Computed values

At the r2SCAN+D4 level, ZrAsSe [Immm] shows a G-modulus of 70 GPa and a Young's modulus of elasticity of 170 GPa.
According to DFT (r2SCAN), ZnMoN2 [R3m] has a G-modulus of 121 GPa and a Young's modulus of elasticity of 313 GPa.
At the DFT (r2SCAN) level, tetragonal Heusler Pt2MnGa shows a G-modulus of 58 GPa and a Young's modulus of elasticity of 158 GPa.
At the DFT (r2SCAN) level, CsV2CTe2 [P4/mmm] shows a G-modulus of 36 GPa and a Young's modulus of elasticity of 87 GPa.
At the DFT (r2SCAN) level, Ni2MnTe2 [P-3m1] shows a G-modulus of 26 GPa and a Young's modulus of elasticity of 70 GPa.
According to DFT (r2SCAN), WMn3Al4Si4 [C2] has a G-modulus of 102 GPa and a Young's modulus of elasticity of 244 GPa.
At the DFT (r2SCAN) level, Ti7SiN8 [Fm-3m] shows a G-modulus of 177 GPa and a Young's modulus of elasticity of 441 GPa.
At the DFT (r2SCAN) level, Hg3Cd4Te6I2 [P3m1] shows a G-modulus of 9 GPa and a Young's modulus of elasticity of 25 GPa.
According to DFT (r2SCAN), MnFeN2 [P-4m2] has a G-modulus of 52 GPa and a Young's modulus of elasticity of 141 GPa.
At the DFT (r2SCAN) level, Os7Ir3B10 [P-6m2] (spin-paired calculation) shows a G-modulus of 178 GPa and a Young's modulus of elasticity of 458 GPa.
According to DFT (r2SCAN), La5Cu4GaAl15 [I4mm] has a G-modulus of 55 GPa and a Young's modulus of elasticity of 136 GPa.
At the DFT (r2SCAN) level, Hf3FeCo2N [P4mm] shows a G-modulus of 92 GPa and a Young's modulus of elasticity of 234 GPa.
At the DFT (r2SCAN) level, Y11Sb5O28 [Pm] shows a G-modulus of 87 GPa and a Young's modulus of elasticity of 220 GPa.
According to DFT (r2SCAN), BaMnO2 [C2/c] has a G-modulus of 53 GPa and a Young's modulus of elasticity of 133 GPa.
At the DFT (r2SCAN) level, Sc2ZrCo [Cmcm] shows a G-modulus of 30 GPa and a Young's modulus of elasticity of 81 GPa.
According to DFT (r2SCAN), Fe4Co3Al [P4/mbm] has a G-modulus of 105 GPa and a Young's modulus of elasticity of 265 GPa.